DFT results

At the r2SCAN meta-GGA level, the complex formed by substitutional phosphorus on the silicon site and the nitrogen interstitial (P_Si–N_i) in 4H-carborundum (lowest-energy structure taken separately for each charge) (remark: the pair may not be bound; one charge would lose its carrier to a band; not checked against measurements) shows a trap level Et − Ev (+2/+1) of -0.23 eV, a d(ET − EV)/dp, +2/+1 level of 3 meV/GPa and a pressure derivative of the (+2/+1) level depth below the conduction-band minimum of 0 meV/GPa.